Simulation summary

TiZrMo2Si2 [I4mm] by DFT (PBEsol) → lowest optical phonon at the zone centre (negative if imaginary) 140.4 cm⁻¹
KIrS2 [P-3m1] by r2SCAN meta-GGA → hole mass (harmonic mean over directions) 0.956 m_e
Ag2ZnCl4 [I-42m] by r2SCAN meta-GGA → lowest optical phonon at the zone centre (negative if imaginary) 24.85 cm⁻¹, mean electronic relative permittivity 3.050, long-wavelength refractive index (mean over directions) 1.746, birefringence (extraordinary less ordinary index) -0.018
LaAgZnAl2 [Imm2] by BEEF-vdW → density of states within about 0.2 eV of the Fermi level 0.490 states/eV per atom
InAl2NP2 [Imm2], at 2 GPa by PET-OMat-S (machine-learned potential) → volume 18.3 Å³ per atom
KNaTl2Cl4 [P2/m], on the lattice of KNaTl2Br4 by r2SCAN meta-GGA (remark: without LO-TO splitting) → highest zone-center phonon 142 cm⁻¹
W3MoS3Se5 [P3m1], (0001) in-plane biaxial strain of +2%, no out-of-plane cell relaxation by HSE06+D3(BJ) → computed band gap 0.70 eV
ZrO2 [Pca21] by DFT (PBEsol) → static dielectric constant 26.2; vs experiment: ZrO2 (phase not stated): static permittivity = 25 (approximate value)
Mg2HgZnS4 [P3m1] by r2SCAN meta-GGA → hole mass (harmonic mean over directions) 0.507 m_e
K2Sn2TeSe5 [P1] by AK13 → computed band gap 1.67 eV
Ti2VRh9 [P-3m1] by r2SCAN meta-GGA → formation energy -0.60 eV per atom
CoNi3V2Si6 [Fmm2] by PET-OMat-S (machine-learned potential) → formation energy -0.40 eV per atom
CoPd5 [P-62m] by MEAM (force field) → lowest optical phonon at the zone centre (negative if imaginary) 113.1 cm⁻¹
Sr2Sn [Fm-3m], under 4 GPa pressure by DFT (PBEsol) → computed band gap 0.23 eV
MgScCu2 [Fm-3m] by r2SCAN meta-GGA → density of states within about 0.2 eV of the Fermi level 0.617 states/eV per atom, mean Fermi velocity 5.456 10⁵ m/s
Zn3HgW2O8 [P1] by DFT-LDA → electron effective mass 0.52 electron masses
NaHg2GaS4 [I-42m], at the lattice parameters of AgHg2GaS4 by r2SCAN meta-GGA → mean distance to the nearest neighbour 2.381 Å, mean distance from the Na site to its 4 nearest neighbours 2.632 Å
ScAsS3Se [P1] by SevenNet-l3i5 (machine-learned potential) → shear modulus (Hill average) 11.69 GPa, Young's modulus (Hill average) 29.73 GPa, Poisson's ratio (Hill average) 0.272, longitudinal speed of sound in a polycrystal 3.402 km/s, transverse speed of sound in a polycrystal 1.904 km/s, elastic Debye temperature 214.8 K
MgBeGe2P4 [I-4], -1% (110) biaxial strain by r2SCAN meta-GGA (remark: without LO-TO splitting) → highest zone-center phonon 531 cm⁻¹
TaMoRhPt [Pmmm] by MN12-SX → density of states within about 0.2 eV of the Fermi level 0.313 states/eV per atom, mean Fermi velocity 9.233 10⁵ m/s
ZrSc7Bi4 [I-42m] by r2SCAN+SOC → formation energy -0.62 eV per atom
CsRbAuF6 [Cm], +1% (010) biaxial strain by r2SCAN meta-GGA → lowest optical phonon at the zone centre (negative if imaginary) 56.25 cm⁻¹
AuAg2Zn [I4/mmm] by HSE06 hybrid DFT → computed band gap 0.00 eV
La2Cr4Si3GeC2 [I4mm] by DFT (PBEsol) → longitudinal speed of sound in a polycrystal 7.057 km/s, transverse speed of sound in a polycrystal 4.338 km/s, elastic Debye temperature 587.4 K